Li₂NbBiO₆ [R-3, no. 148], (0001) in-plane biaxial strain of +1.5% by DFT-PBE → lowest optical phonon frequency at Γ (imaginary shown as negative) 92.64 cm^-1, mean high-frequency relative permittivity 7.103, long-wavelength index of refraction (isotropic average) 2.665
GeS, 2D form, uniaxial ε = +0.75% along the shortest lattice translation by DFT-PBE → lowest optical phonon frequency at Γ (imaginary shown as negative) 86.00 cm^-1
wurtzite ZnO [P63mc] by DFT-PBE → lowest optical phonon frequency at Γ (imaginary shown as negative) 91.68 cm^-1
beta-Si₃N₄ [P6₃/m, no. 176], (0001) in-plane biaxial strain of -2.4% by MACE-MPA-0+D3(BJ) (machine-learned potential) → lowest optical phonon frequency at Γ (imaginary shown as negative) 146.9 cm^-1